First-principles data

Pd₄InSn₂Sb (Pmm2) by r²SCAN => min. optical phonon freq. at Γ (imag. as negative) 32.26 cm-1
NaAg₃TiTe₄ (P-43m) by SevenNet-l3i5 (machine-learned potential) => min. optical phonon freq. at Γ (imag. as negative) 18.03 cm-1
Be4CdSe5 (P3m1) by SevenNet-0 (machine-learned potential) => min. optical phonon freq. at Γ (imag. as negative) 20.54 cm-1
ScPb₂NbO₆ (Amm2) by GGA-PBEsol => min. optical phonon freq. at Γ (imag. as negative) 45.74 cm-1, average high-frequency dielectric constant 6.303, direction-averaged n(0) 2.511